Crystal & Space group & Case & Functional & Remark & E_form [eV] \\
\hline
ordered PbSe0.75Te0.25 & R-3m & neutral missing selenium atom (v_Se) (site 2 of 2), 32-atom cell, chemical potentials of the pure elements & PBEsol & - & 2.26 \\
TiIrO4 & Cmmm & neutral hydrogen interstitial (H_i), 24-atom cell, chemical potentials of the pure elements & PBEsol & - & -0.46 \\
Zr8CN7 & P-1 & neutral missing zirconium atom (v_Zr) (site 2 of 4), 32-atom cell, chemical potentials of the pure elements & PET-MAD-S 1.6 (machine-learned potential) & - & 3.02 \\
Li3Pb & Fm-3m & neutral hydrogen interstitial (H_i), 32-atom cell, Pb-rich growth conditions & PBE & doubtful: it includes the strain energy of another functional's geometry & 0.43 \\
Al3AsSb2 & Imm2 & neutral antimony-on-arsenic antisite defect (Sb_As), 30-atom cell, chemical potentials of the pure elements & PBE & doubtful: it includes the strain energy of another functional's geometry & 0.86 \\
cubic WO3 & - & neutral missing oxygen atom (v_O), 32-atom cell, O-rich growth conditions & revPBE & doubtful: it includes the strain energy of another functional's geometry & 3.07 \\
Nb2V2CN3 & Imm2 & neutral niobium-on-vanadium antisite defect (Nb_V), 32-atom cell, chemical potentials of the pure elements & r2SCAN & - & 0.06 \\
In2AlGaS6 & R3 & neutral In vacancy (site 1 of 2), 30-atom cell, from the pure elements & PBE & doubtful: it includes the strain energy of another functional's geometry & 3.30 \\
GeBi3SbTe7 & P3m1 & neutral missing tellurium atom (v_Te) (site 3 of 7), 36-atom cell, chemical potentials of the pure elements & PBEsol & doubtful: it includes the strain energy of another functional's geometry & 1.63 \\
CoPt3Ge2Si2 & Pm & neutral platinum-on-cobalt antisite defect (Pt_Co), 32-atom cell, chemical potentials of the pure elements & PBE & doubtful: it includes the strain energy of another functional's geometry & 0.16 \\
ordered In0.25Ga0.25Al0.5N & P-42m & neutral gallium-on-indium antisite defect (Ga_In), 32-atom cell, chemical potentials of the pure elements & PBE+D4 & doubtful: it includes the strain energy of another functional's geometry & -1.52 \\
TiAl2 & Cmmm & neutral Al vacancy (site 1 of 3), 36-atom cell, Al-rich & PBE & doubtful: it includes the strain energy of another functional's geometry & 1.87 \\